Computed values

| Formula | Space group | Case | Functional | Remark | Result |
|---|---|---|---|---|---|
| C54 TiSi₂ | - | (010) plane strained biaxially by -1% | TASK | - | density of states within about 0.2 eV of the Fermi level 0.314 states/eV per atom |
| Hf₃ZrCN₃ | Pm3̄m | - | DFT-PBEsol | - | density of states within about 0.2 eV of the Fermi level 0.275 states/eV per atom |
| Sc2GeTe | P63/mmc | +1.2% uniaxial strain along [11-20] | DFT-HSE06 | - | density of states within about 0.2 eV of the Fermi level 0.114 states/eV per atom; energy relative to the unstrained cell 1.077 meV/atom; uniaxial stress, positive in tension 1.183 GPa |
| In₂GaAsSb₂ | Cm | - | DFT-HSE06 | - | density of states within about 0.2 eV of the Fermi level 0.334 states/eV per atom |
| CdSnS₂ | Amm2 | - | rVV10 | - | density of states within about 0.2 eV of the Fermi level 0.209 states/eV per atom; mean Fermi velocity 3.940 10⁵ m/s |
| Pd₂AuZn₃ | P4/mmm | - | optB86b-vdW | - | density of states within about 0.2 eV of the Fermi level 0.295 states/eV per atom |
| Cu4MnSe4 | I-42m | - | N12 | - | density of states within about 0.2 eV of the Fermi level 0.351 states/eV per atom; spin polarisation near the Fermi level 99.60 %; largest spin moment on one atom 2.993 μB |
| TiAsH | F-43m | - | WC | - | density of states within about 0.2 eV of the Fermi level 0.744 states/eV per atom; mean Fermi velocity 2.269 10⁵ m/s |
| ScSnN | P6̄m2 | - | DFT-HSE06 | - | density of states within about 0.2 eV of the Fermi level 0.200 states/eV per atom |
| GaB4N3P2 | Cm | - | DFT-PBEsol | - | density of states within about 0.2 eV of the Fermi level 0.114 states/eV per atom |
| KAgAsCl₆ | C2 | - | r2SCAN+SOC | doubtful: the average over energy may be far from the value at the Fermi level itself, and can even change the other way | density of states within about 0.2 eV of the Fermi level 0.582 states/eV per atom |
| La₂NiSi | R3m | at the lattice parameters of La₂NiGa | DFT-r2SCAN | - | density of states within about 0.2 eV of the Fermi level 0.681 states/eV per atom; mean Fermi velocity 2.610 10⁵ m/s; Drude plasma energy (mean over directions) 2.219 eV; Drude plasma energy (in the basal plane) 2.253 eV; Drude plasma energy (along c) 2.148 eV; resistivity times mean free path, ρλ (mean over directions) 32.49 10⁻¹⁶ Ω m² |